Calculated properties

Within LAK, iridium is found to have a density of states N(E) averaged over approximately EF ± 0.4 eV of 0.935 states/eV per atom.
Within vdW-DF-cx, a sheet of Sc2Se2Te is found to have an E_vac − E_VBM of 5.7 eV.